Task: estimate the transition-state theory on r2SCAN+rVV10 (no better than guessing on published processes) result for the initial uptake of MoOF4 after the inhibitor bis(dimethylamino)dimethylsilane (100 Pa; a full layer wherever it stays) on bare Mo(110) versus amorphous SiO2 with 4.1 OH per nm² (precursor at 10 Pa) (remark: this method missed its lab check on sticking probabilities; first steps on ideal surfaces, not a film's selectivity; one patch of a glass that a learned potential made; the slab has a lower form; this approach missed its lab check on selectivity; uptake on Mo(110) is rough).
Answer: log10[uptake rate on Mo(110) / uptake rate on SiO2] at 250 °C 5.8